CaPtAl3 [I4mm] | r2SCAN | mean density of states in a window of roughly ±0.2 eV centred on E$_{F}$ 0.397 states/eV per atom | ħω_p (directional average) 5.894 eV | ab-plane unscreened plasma frequency 5.860 eV | ħω_p,c 5.961 eV | (ρλ)_avg over directions 11.78 10⁻¹⁶ Ω m² | ρλ perpendicular to the c-axis 11.37 10⁻¹⁶ Ω m²
hexagonal TiNbAl [P6$_{3}$/mmc] | MS2 | mean density of states in a window of roughly ±0.2 eV centred on E$_{F}$ 0.435 states/eV per atom
orthorhombic Ti$_{2}$V$_{2}$CN$_{3}$ [Cmmm] | HISS | mean density of states in a window of roughly ±0.2 eV centred on E$_{F}$ 0.250 states/eV per atom
monoclinic TiGeSi [C2/c] | HISS | mean density of states in a window of roughly ±0.2 eV centred on E$_{F}$ 0.268 states/eV per atom